{"compound": "4H-ZnS", "system": "Re_Zn defect (site 2 of 2), site fraction 1/16", "method": "WC", "net magnetic moment of the simulation cell (spin only) [μB]": 0.959, "maximum local spin moment [μB]": 0.347}
{"compound": "Al8PAs3Sb4", "space_group": "#6", "system": "Vac_Al[0] defect (site 5 of 8), supercell of 32 atoms", "method": "DFT-r2SCAN", "remark": "doubtful: the moment doesn't fit the electron count, so bands are partly filled on this k-mesh", "net magnetic moment of the simulation cell (spin only) [μB]": 1.22, "maximum local spin moment [μB]": 0.205}
{"compound": "RbSr2O6I", "space_group": "#148", "system": "S_I defect, site fraction 1/4", "method": "r2SCAN+D3(BJ)", "net magnetic moment of the simulation cell (spin only) [μB]": 1, "maximum local spin moment [μB]": 0.155}
{"compound": "RhIrB2O6", "space_group": "#148", "system": "Pt_Ir defect, site fraction 1/4", "method": "DFT-PBEsol", "net magnetic moment of the simulation cell (spin only) [μB]": 1, "maximum local spin moment [μB]": 0.414}
{"compound": "Fr3IrF6", "space_group": "Fm-3m", "system": "neutral O interstitial, 30-atom cell", "method": "DFT-PBEsol", "net magnetic moment of the simulation cell (spin only) [μB]": 2}
{"compound": "manganese zinc telluride (MnZn3Te4)", "space_group": "#111", "system": "Sb_Te defect, site fraction 1/16", "method": "DFT-r2SCAN", "remark": "doubtful", "net magnetic moment of the simulation cell (spin only) [μB]": 0.923}
{"compound": "Rb2SnAs2", "space_group": "Ibam", "system": "Ga substituting for Sn, 10% Ga", "method": "r2SCAN+D3(BJ)", "remark": "doubtful: the moment doesn't fit the electron count, so bands are partly filled on this k-mesh", "net magnetic moment of the simulation cell (spin only) [μB]": 0.864, "maximum local spin moment [μB]": 0.095}
{"compound": "magnesium cadmium mercury sulfide (MgCd3Hg2S6)", "space_group": "#8", "system": "Au_Hg defect (site 1 of 2), site fraction 1/6", "method": "DFT-PBEsol", "remark": "doubtful: the moment doesn't fit the electron count, so bands are partly filled on this k-mesh", "net magnetic moment of the simulation cell (spin only) [μB]": 0.793, "maximum local spin moment [μB]": 0.169}
{"compound": "strontium aluminum oxide (SrAl4O7)", "space_group": "#15", "system": "Hg_Al defect (site 1 of 2), site fraction 1/16", "method": "r2SCAN+D4", "net magnetic moment of the simulation cell (spin only) [μB]": 1, "maximum local spin moment [μB]": 0.186}
{"compound": "Ni3Si", "space_group": "Pm-3m", "system": "Pd substituting for Si, 1 in 8", "method": "DFT-PBEsol", "remark": "doubtful: two programs disagree under PBEsol", "net magnetic moment of the simulation cell (spin only) [μB]": 0.476}
{"compound": "iron silicide (Fe5Si3)", "space_group": "#193", "system": "Sb_Fe defect (15-fold site), site fraction 1/20", "method": "DFT-HSE06", "remark": "doubtful", "net magnetic moment of the simulation cell (spin only) [μB]": 39.71}
{"compound": "Ga5Al3Se7S", "space_group": "#156", "system": "P_Se defect (site 3 of 7), doped with 14.3% phosphorus", "method": "rVV10", "remark": "doubtful", "net magnetic moment of the simulation cell (spin only) [μB]": 0.225, "maximum local spin moment [μB]": 0.078}
{"compound": "Si2CN4", "space_group": "#7", "system": "Mg_Si defect, site fraction 1/8", "method": "WC", "net magnetic moment of the simulation cell (spin only) [μB]": 2, "maximum local spin moment [μB]": 0.287}
{"compound": "Cs2U2O7", "space_group": "C2/m", "system": "Ba substituting for Cs, 25% Ba", "method": "DFT-PBEsol", "net magnetic moment of the simulation cell (spin only) [μB]": 1, "maximum local spin moment [μB]": 0.224}
{"compound": "ordered Hf0.8Zr0.2S2", "space_group": "#164", "system": "Ta_Hf defect (site 2 of 2), site fraction 1/12", "method": "mBEEF", "remark": "doubtful: the moment doesn't fit the electron count, so bands are partly filled on this k-mesh", "net magnetic moment of the simulation cell (spin only) [μB]": 0.873, "maximum local spin moment [μB]": 0.421}
{"compound": "L12 MnPt3", "system": "Sb_Pt defect, site fraction 1/24", "method": "DFT-HSE06", "remark": "doubtful", "net magnetic moment of the simulation cell (spin only) [μB]": 40.11}